laitakarite (Bi4Se3) (R-3m) by r²SCAN+rVV10 → mean Bader atomic volume of bismuth 30.0 Å^3, mean Bader atomic volume of selenium 31.5 Å^3
Ag2NiTi2S6 (#162) by r²SCAN → elastic stiffness C11 128 GPa, elastic stiffness C12 54.7 GPa, elastic stiffness C13 41.5 GPa, elastic stiffness C33 99.1 GPa, elastic stiffness C44 7.0 GPa, elastic stiffness C15 -3.5 GPa